First-principles data

We ran r²SCAN on orthorhombic Sb1 Sc5 (Cmmm, #65) (at a pressure of 1 GPa) and found that its distance from antimony to the furthest atom in its first coordination sphere is 3.289 Å and its volume change is -1.502 %.

When orthorhombic Ga1 N1 Nb3 (Cmcm, #63) is calculated with HSE, the mean atomic volume is 14.3 Å3/atom.

When BaCa2Hg4 (Immm) is calculated with SevenNet-l3i5 (machine-learned potential), the lowest zone-center optical phonon frequency (negative if imaginary) is 25.28 1/cm.

We ran AM05 on rhombohedral Mo6 Pt7 (R-3m, #166) and found that its density of electronic states g(E) within roughly 0.4 eV on either side of the Fermi level is 0.888 states/eV per atom.

As measured, CdTe (sphalerite, F-43m) has a band gap of 1.5 eV (at Γ). When cinnabar cadmium telluride is calculated with AM05, the computed lowest direct bandgap is 0.237 eV.

We ran evGW@r2SCAN on rhombohedral ordered In0.5Ga0.5S0.5Se0.5 (R3m, #160) (-1.6% (0001) biaxial strain) and found that its computed lowest direct bandgap is 2.268 eV.

When monoclinic C3H5AuClN (P21/m, #11) (at a pressure of 4 GPa) is calculated with HSE06+D3, the computed E_g is 4.01 eV.

We ran HSE on SrAg2GeS4 (Pmn21) and found that its mean atomic volume is 24.7 Å3/atom.

We ran r2SCAN0 on Mg2CdZnS4 (Cm) (R3m order) and found that its computed E_g is 4.05 eV.

We ran SOGGA on tetragonal Li2 Mg1 S4 Sn1 (P-42m, #111) and found that its lowest zone-center optical phonon frequency (negative if imaginary) is 95.19 1/cm.

We ran MACE-MPA-0 (machine-learned potential) on orthorhombic ordered K0.5Na0.5NbSe3 (Cmm2, #35) and found that its Hill-averaged shear modulus G_H is 10.29 GPa, its Young's modulus (Voigt–Reuss–Hill average) is 26.98 GPa, its Poisson's ratio (Voigt–Reuss–Hill average) is 0.311, its longitudinal sound velocity v_l (polycrystalline) is 2.910 km/s, its polycrystalline transverse sound velocity is 1.524 km/s and its θ_D from the mean sound velocity is 169.1 K.

When trigonal palladium ditelluride (P-3m1, #164) (+3% (10-10) biaxial strain) is calculated with MGGAC, the density of electronic states g(E) within roughly 0.2 eV on either side of the Fermi level is 0.439 states/eV per atom and the average electron speed at the Fermi level is 5.649 10⁵ m/s.